Simulation summary

Q: What does r2SCAN give for HfRuPo (F-43m)?
A: The bulk modulus B_0 is 139 GPa.

Task: estimate the r2SCAN result for Na2CoAlO4 (Pc).
Answer: bulk modulus B_0 84 GPa

Task: estimate the r2SCAN result for Zn2AuInO4 (R-3m).
Answer: bulk modulus B_0 146 GPa

Q: What does r2SCAN give for WFeSi (Pnma) (nonmagnetic calculation)?
A: The bulk modulus B_0 is 291 GPa.